{"compound": "Ti2MnCu", "space_group": "P4/mmm", "method": "r²SCAN", "enthalpy of formation [eV per atom]": -0.1}
{"compound": "Pd2CuAg", "space_group": "P4/mmm", "method": "r²SCAN", "enthalpy of formation [eV per atom]": 0.0}
{"compound": "NiIn2", "space_group": "Fddd", "method": "r²SCAN", "enthalpy of formation [eV per atom]": -0.2}
{"compound": "Pb7Sb8S19", "space_group": "C2/c", "method": "r²SCAN+rVV10", "enthalpy of formation [eV per atom]": -0.5}
{"compound": "La3Ni4As4", "space_group": "Immm", "method": "r²SCAN", "enthalpy of formation [eV per atom]": -1.0}
{"compound": "BaNi4Sb12", "space_group": "Im-3", "method": "r²SCAN", "enthalpy of formation [eV per atom]": -0.2}
{"compound": "AgSiF5", "space_group": "C2/c", "method": "r²SCAN", "enthalpy of formation [eV per atom]": -2.8}
{"compound": "K2Pu3O6", "space_group": "C2/m", "method": "r²SCAN", "enthalpy of formation [eV per atom]": -2.9}
{"compound": "BaAuGa2Ge", "space_group": "P4mm", "method": "r²SCAN", "enthalpy of formation [eV per atom]": -0.5}
{"compound": "CaHfPd6", "space_group": "P4/mmm", "method": "r²SCAN", "enthalpy of formation [eV per atom]": -0.7}
{"compound": "K2ThF6", "space_group": "Immm", "method": "r²SCAN", "enthalpy of formation [eV per atom]": -3.9}
{"compound": "Rb2BaNp2S7", "space_group": "I4/mmm", "method": "r²SCAN+rVV10", "enthalpy of formation [eV per atom]": -1.7}